DFT results

According to DFT-HSE06, Au₂Ba₂GaSn (space group Pmc2₁, no. 26) (1:1 superlattice) has a volume per atom of 28.3 Å³ per atom.
At the MVS level, Ca2MoWO8 (space group P2/c) (2 + 2 superlattice) shows a computed band-gap energy of 4.02 eV.